DFT results

Within HSE06 on r2SCAN geometries, a Ga atom (bonded to 5 O at 1.84 to 2.11 Å) in amorphous InGaZnO4 (defect-free, quenched sample 2) (remark: such values missed their lab check; a learned potential made the glass) is found to have a quadrupole coupling C_Q of ⁷¹Ga of -19.2 MHz.